First-principles data

Crystal, Space group, Case, Theory, Atomic volume [Å³/atom]
Pt3NiGeSi3, Pm, under an applied pressure of 7.5 GPa, DFT-PBEsol, 13.9
ordered Sc0.25Ga0.5Al0.25N, P-42m, -, DFT-PBE, 12.2
ZnO, P63mc, -, PET-OMat-S (machine-learned potential), 12.4
CdPbAsCl, P3m1, under an applied pressure of 4.5 GPa, rev-vdW-DF2, 24.2